A surface Cl atom (bonded to Al of the adsorbate; 2.7 Å above the adsorbate-free surface's top heavy atom) beside reacted AlHMe2 (split into CH4AlCl (with Cl from the slab, on Cl) and CH3 (on Si)) on (2×1)-reconstructed Si(100) surface with each dimer atom capped by one Cl (coverage 0.85 per nm²) was studied in r²SCAN ΔSCF on r²SCAN+rVV10 geometries (remark: its lab check passed, but had no case like this; other products may be lower), where its Cl 2p3/2 binding energy (referenced to the vacuum level of the adsorbate-free surface, calibrated to one measured line) equals 203.85 eV.
An In atom (with a share of the trapped electrons; neighbours O at 2.10, 2.19, 2.20 and 2.30 Å; nearest metal Zn at 2.87 Å; 1.86 Å from the defect) at an O vacancy (charge 0; the missing O was bonded to 1 In, 1 Ga and 2 Zn; nearest metals Zn at 1.8 Å, In at 1.9 Å, Zn at 1.9 Å, Ga at 2.5 Å and Zn at 3.4 Å) in a-In–Ga–Zn–O with cation ratio In:Ga:Zn = 1:1:2 was studied in r2SCAN (remark: a learned potential made the glass), where its s-electron gain inside the atomic sphere vs. the same atom with no defect equals 0.07.